With HSE06+D3(BJ), we obtain for C16H20S2 [P-1, #2] (remark: doubtful: the cell isn't fully relaxed) a calculated electronic band gap of 3.39 eV.
With PET-OMat-S (machine-learned potential), we obtain for Cs1 H3 Sr1 [Pm-3m, #221] an average volume per atom of 23.3 Å³/atom.
Calculations on Sr2AlNbO6 [P4/mmm] (-1% uniaxial strain along [001]) with SevenNet-l3i5+D3(BJ) (machine-learned potential) yield an energy relative to the unstrained structure of 0.695 meV per atom and a σ_uniaxial (tensile > 0) of -1.813 GPa.
With PET-OMat-S (machine-learned potential), we obtain for Ba1 Bi1 Sr1 [I4/mmm, #139] an E_form of -0.71 eV atom⁻¹.
With PET-OMat-S (machine-learned potential), we obtain for Fe3 Hf4 Mn1 [P4/mmm, #123] (at 8 GPa) an average volume per atom of 14.8 Å³/atom.
Calculations on Ag8 Ge1 [I4/mmm, #139] with SOGGA11 yield an average volume per atom of 18.5 Å³/atom.
With HSE, we obtain for a sheet of WMoS3Se (-1% uniaxial strain in its plane, at right angles to a shortest lattice vector) (remark: doubtful) an electron affinity of 4.07 eV.
Calculations on O4 Sn1 Sr2 [P4_2/ncm, #138] (+0.5% [001] uniaxial strain) with PET-OMAD-S+D3(BJ) (machine-learned potential) yield an energy relative to the unstrained structure of 0.166 meV per atom and a σ_uniaxial (tensile > 0) of 0.753 GPa.
With BEEF-vdW, we obtain for B2 O6 Pb1 Sr1 [R-3, #148] a calculated Eg (direct) of 2.272 eV.
With GGA-PBEsol, we obtain for Ba1 Fe1 La1 O6 Sr1 [F-43m, #216] (remark: not the ground state) a max. atomic spin moment ms of 2.388 Bohr magnetons.
With SevenNet-l3i5 (machine-learned potential), we obtain for CaOsPtSi2 [I-4m2] an E_form of -0.72 eV atom⁻¹.
Calculations on Ba1 Cu2 S2 [I4/mmm, #139] (-1.5% [110] uniaxial strain) with LDA yield a calculated electronic band gap of 0.37 eV. Measurements on unstrained Ba1 Cu2 S2 (α, Pnma) find a band gap of 2.3 eV.